r2SCAN on HSE06 geometries predicts that aluminum replacing hafnium paired with a vacant oxygen site (AlHf–VO) in monoclinic HfO2 (P21/c, #14) (charge 0, spin 1/2, on the O site with 3 Hf at a mean 2.08 Å, about C1 symmetry, nucleus: O with 1 Al at 1.84 Å and 2 Hf at 2.04 to 2.14 Å, 4.02 Å from the atom with the most spin) has a quadrupole coupling eQVzz/h of ¹⁷O of -1.30 MHz and a net spin on the atom (in its Voronoi cell) of 0.026 electrons.

r2SCAN on HSE06 geometries gives B on Si's site next to interstitial H in alpha-quartz SiO2 (P3221) (charge -1, spin 1/2, about C1 symmetry, nucleus: O with 2 Si at 1.60 to 1.63 Å, 2.35 Å from the atom with the most spin) (remark: this charge is never the stable one) a quadrupole coupling eQVzz/h of ¹⁷O of -5.46 MHz and a net spin on the atom (in its Voronoi cell) of 0.025 electrons.